Computed values

1. distorted form of the adsorbate-free c-TaN(100) surface, surface Ta atom (bonded to 5 N, and to O of the adsorbate; 0.6 Å below the adsorbate-free surface's top heavy atom; one of 2 alike) beside intact adsorbed EtCOOH, coverage 0.65 per nm²: r2SCAN+rVV10 (remark: the thin slab distorts; the surface is metastable, as it has a lower form; at best metastable, as a reacted form is lower) smallest bonded Ta–N distance 2.21 Å, maximum bond distance r_max(Ta–N) 2.31 Å, substrate–adsorbate bond distance d(Ta–O) 2.25 Å